First-principles data

bare cubic TaN(100), distorted, surface Ta atom (bonded to H and 4 N, and to Si of the adsorbate; 0.6 Å below the adsorbate-free surface's top heavy atom) beside reacted SiH3(NiPr2) (split into C6H16NSi (on N and Ta) and H (on Ta)), coverage 0.65 per nm² by RPBE ΔSCF on r2SCAN+rVV10 geometries (remark: its lab check passed, but had no case like this; the thin slab distorts; the surface is metastable, as it has a lower form; the slab is probably too thin, so it may be 0.4 eV off; other products may be lower) -> Ta 4f7/2 BE shift from the substrate signal -0.81 eV
clean NiSi(010) (Pnma setting, b the shortest axis), Ta atom (bonded to 5 Cl, and to 2 Ni and Si of the surface) of intact adsorbed TaCl5, adsorbate coverage of 0.89 per nm² by r2SCAN ΔSCF on r2SCAN+rVV10 geometries (remark: not checked against measurements; the thin slab distorts; the surface is metastable, as it has a lower form; at best metastable, as a reacted form is lower; less sure for a transition metal in a compound) -> Ta 4f7/2 CLS relative to Ta coordinated to 5 Cl in an isolated TaCl5 molecule, with the pre-adsorption surface work function added -4.13 eV, initial-state Ta 4f7/2 CLS vs Ta bonded to 5 Cl in TaCl5(g), after adding Φ of the adsorbate-free surface -0.74 eV, Ta 4f7/2 binding-energy shift due to final-state effects, relative to tantalum bonded to 5 chlorine atoms in gaseous TaCl5, after adding the work function of the surface without adsorbates -3.39 eV
gaseous tantalum pentabromide (TaBr5), Ta atom (bonded to 5 Br), free molecule by RPBE ΔSCF on r2SCAN+rVV10 geometries (remark: its lab check passed, but lacked some of these elements; less sure for a transition metal in a compound) -> Ta 4f7/2 chemical shift referenced to the tantalum atom bonded to 5 Cl in the free TaCl5 molecule -0.72 eV
gaseous (tert-butylimido)tris(diethylamido)tantalum (Ta(NtBu)(NEt2)3), Ta atom (bonded to 4 N), free molecule by RPBE ΔSCF on r2SCAN+rVV10 geometries (remark: its lab check passed, but lacked some of these elements; less sure for a transition metal in a compound) -> Ta 4f7/2 chemical shift referenced to the tantalum atom bonded to 5 Cl in the free TaCl5 molecule -4.82 eV
(0001)-oriented α-Al2O3 with its surface hydroxylated to 15.3 bridging OH per nm², Ta atom (in C8H24N4Ta; bonded to 4 N, and to O of the surface) of the adsorbed product of the step O-H* + Ta(NMe2)5 → O-Ta(NMe2)4* + HNMe2, adsorbate coverage of 0.73 per nm² by HSE06 ΔSCF on r2SCAN+rVV10 geometries (remark: not checked against measurements; the product may have lower forms; less sure for a transition metal in a compound) -> core-level Ta 4f7/2 binding-energy shift (relative to Ta bonded to 5 N in gaseous Ta(NMe2)5) -0.43 eV
bare Mo(110), Ta atom (in Cl4Ta; bonded to 4 Cl, and to 4 Mo of the surface) of the adsorbed product of the step TaCl5 → TaCl4* + Cl*, coverage 0.89 per nm² by r2SCAN ΔSCF on r2SCAN+rVV10 geometries (remark: not checked against measurements; the product may have lower forms; less sure for a transition metal in a compound) -> Ta 4f7/2 CLS relative to Ta coordinated to 5 Cl in an isolated TaCl5 molecule, with the pre-adsorption surface work function added -5.95 eV, initial-state Ta 4f7/2 CLS vs Ta bonded to 5 Cl in TaCl5(g), after adding Φ of the adsorbate-free surface -2.62 eV, Ta 4f7/2 binding-energy shift due to final-state effects, relative to tantalum bonded to 5 chlorine atoms in gaseous TaCl5, after adding the work function of the surface without adsorbates -3.33 eV
Ru(0001) with a quarter monolayer of atomic oxygen adsorbed at hcp hollows in a (2×2) arrangement, Ta atom (bonded to 5 N) of intact adsorbed Ta(NMe2)5, adsorbate coverage of 0.99 per nm² by PBEsol ΔSCF on r2SCAN+rVV10 geometries (remark: not checked against measurements; less sure for a transition metal in a compound) -> core-level Ta 4f7/2 binding-energy shift (relative to Ta bonded to 5 N in gaseous Ta(NMe2)5, after adding the adsorbate-free surface's work function) 0.44 eV
gaseous pentamethoxotantalum (Ta(OMe)5), Ta atom (bonded to 5 O), free molecule by HSE06 ΔSCF on r2SCAN+rVV10 geometries (remark: its lab check passed, but lacked some of these elements; less sure for a transition metal in a compound) -> Ta 4f7/2 chemical shift referenced to the tantalum atom bonded to 5 Cl in the free TaCl5 molecule -2.38 eV
bare TiN(100), Ta atom (bonded to 5 Cl, and to N of the surface) of intact adsorbed TaCl5, coverage 0.86 per nm² by RPBE ΔSCF on r2SCAN+rVV10 geometries (remark: not checked against measurements; less sure for a transition metal in a compound) -> Ta 4f7/2 CLS relative to Ta coordinated to 5 Cl in an isolated TaCl5 molecule, with the pre-adsorption surface work function added -6.61 eV
p(2×2)-O/Ir(111) (0.25 ML, fcc hollow), Ta atom (bonded to 5 N) of intact adsorbed Ta(NMe2)5, adsorbate coverage of 0.98 per nm² by RPBE ΔSCF on r2SCAN+rVV10 geometries (remark: not checked against measurements; at best metastable, as a reacted form is lower; less sure for a transition metal in a compound) -> core-level Ta 4f7/2 binding-energy shift (relative to Ta bonded to 5 N in gaseous Ta(NMe2)5, after adding the adsorbate-free surface's work function) 0.62 eV
bare TaC(100), surface Ta atom (bonded to 5 C; 0.2 Å below the surface's top heavy atom; one of 13 alike) by PBEsol ΔSCF on r2SCAN+rVV10 geometries (remark: its lab check passed, but had no case like this) -> Ta 4f7/2 BE shift from the substrate signal -0.11 eV
amorphous InGaZnO4 surface at a coverage of 6.9 OH per nm², Ta atom (bonded to 5 Cl, and to O of the surface) of intact adsorbed TaCl5, adsorbate coverage of 0.86 per nm² by r2SCAN ΔSCF on r2SCAN+rVV10 geometries (remark: not checked against measurements; one small patch, and a learned potential made the glass; the surface is metastable, as it has a lower form; at best metastable, as a reacted form is lower; a bond of the surface opens; less sure, as electrons probably drifted into a level that the hole pulls down; less sure for a transition metal in a compound) -> Ta 4f7/2 chemical shift referenced to the tantalum atom bonded to 5 Cl in the free TaCl5 molecule -2.49 eV, final-state relaxation contribution to the Ta 4f7/2 chemical shift from tantalum bonded to 5 chlorine atoms in the free TaCl5 molecule -1.06 eV